DFT results

PdCuGa2 (P4/mmm)
functional: HSE06
remark: without LO-TO splitting
highest zone-center phonon frequency: 195 cm⁻¹

Se2S (C2), +1% biaxial strain in the (010) plane, other dimensions held
functional: rVV10
remark: doubtful: it relaxed to a cell whose proportions differ from the given one's by over 8%
calculated band gap: 0.9 eV

CrAu8 (I4/mmm)
functional: MACE-MPA-0 (machine-learned potential)
elastic constant C44: 33.71 GPa
Poisson's ratio (Hill average): 0.415
longitudinal speed of sound in a polycrystal: 3.158 km/s
transverse speed of sound in a polycrystal: 1.202 km/s
elastic Debye temperature: 155.2 K

HfSe2 (hafnium(IV) selenide) (R-3m)
functional: MS2
calculated band gap: 0.6 eV
experimental value: HfSe2 (P-3m1): band gap = 1.1 eV

Ba4Ca4Ga3Sn (P1)
functional: r²SCAN
density: 3.881 g/cm³
mean distance to the nearest neighbour: 3.253 Å
lattice constant a: 7.676 Å
lattice constant b: 7.942 Å
lattice constant c: 8.799 Å
mean distance from Ga to its 11 nearest neighbours: 3.444 Å

BaPdPO6 (P312)
functional: r2SCAN+rVV10
formation energy: -1.8 eV per atom

CsKAuP (Ama2), on the lattice of RbKAuP
functional: LDA
calculated smallest direct gap: 1.019 eV

Ca2SnTe3 (Immm)
functional: LDA
lowest optical phonon at the zone centre (negative if imaginary): 52.81 cm⁻¹

As4O2S2TeSe (Cm)
functional: HSE06+D3(BJ)
remark: without LO-TO splitting
highest zone-center phonon frequency: 677 cm⁻¹

V2CuC (R3m)
functional: PBEsol
resistivity at 300 K: 46 μΩ cm

Ba2MgAlBO6 (R3m)
functional: r2SCAN+D4
mean electron effective mass: 0.50 electron masses

Rb2CrF5 (P4/mmm), +1.5% biaxial strain in the (001) plane
functional: PBEsol+DMFT
calculated band gap: 4.2 eV

CuPbF6 (R-3)
functional: PBEsol
density: 5.411 g/cm³
mean distance to the nearest neighbour: 1.978 Å
lattice constant a: 5.388 Å
lattice constant c: 14.09 Å
mean distance from the Cu site to its 6 nearest neighbours: 1.958 Å

Pd7Ir (Fm-3m)
functional: MACE-MPA-0 (machine-learned potential)
longitudinal speed of sound in a polycrystal: 4.491 km/s
transverse speed of sound in a polycrystal: 2.233 km/s
elastic Debye temperature: 301.5 K

AlP (aluminum monophosphide) (P42/mnm)
functional: LDA
formation energy: -0.5 eV per atom
experimental value: AlP (F-43m): formation enthalpy = -166.5 kJ/mol (single crystal, 298 K)

Ba4P2O (Cmce), +1% biaxial strain in the (001) plane
functional: r²SCAN
energy relative to the unstrained cell: 1.163 meV/atom
mean in-plane stress, positive in tension: 0.582 GPa